Simulation summary

[HSE] NaLiMg2Pd2H6 (P-3m1): theoretical E_gap = 0.0 eV
[HSE] Hg3Zn3S5Se (P3m1, #156), ε_biax = +1% in the (0001) plane: theoretical E_gap = 0.7 eV
[PBE0] SiO2 (C2), -2% uniaxial strain along [010]: theoretical E_gap = 8.3 eV; vs experimental value: unstrained SiO2 (quartz, P3121): band gap = 9.0 eV (approximate)
[HSE06@PBE] InGa3Te2Se2 (P3m1, #156), ε_biax = +2% in the (0001) plane (remark: doubtful: the gap is so narrow that the bands may be crossed or inverted): theoretical E_gap = 0.1 eV
[DFT-LDA] KLaTi2O6 (I-42m, #121), ε_biax = +1.6% in the (001) plane, all other strains zero: theoretical E_gap = 1.7 eV
[GGA-PBEsol] Mn3FeSi4 (R3, #146), [1-100]–[0001] shear strain: +1.5%: theoretical E_gap = 0.0 eV
[r²SCAN] WNbCo6 (P4/mmm): theoretical E_gap = 0.0 eV
[HSEsol] LiCoF4 (P2_1/c, #14), ISPIN = 1: theoretical E_gap = 3.4 eV
[GGA-PBEsol] PbTa4C4Sn (P3m1, #156), keeping the GeTa4C4Sn lattice: theoretical E_gap = 0.0 eV
[HSE] HgCd3S2Se2 (P3m1, #156), ε_biax = +2% in the (0001) plane, all other strains zero: theoretical E_gap = 0.8 eV
[PBE+D3(BJ)] NbWN2I2 (Cm, #8): theoretical E_gap = 0.0 eV
[HSE] CdHgTe2 (P3m1, #156), under 4 GPa: theoretical E_gap = 0.7 eV
[GGA-PBEsol] Ga4PbSi (R3m, #160), +1% uniaxial deformation along [0001]: theoretical E_gap = 0.0 eV
[HSE] TaN (P63mc): theoretical E_gap = 0.0 eV; vs experimental value: TaN (ε, hexagonal B35): band gap = 0 eV (a metal, no gap)
[revPBE] Ga3AsSb2 (P3m1, #156): theoretical E_gap = 0.0 eV
[HSE06@PBE] SnPt2S6 (P-31m, #162), ε_biax = +2% in the (0001) plane: theoretical E_gap = 1.1 eV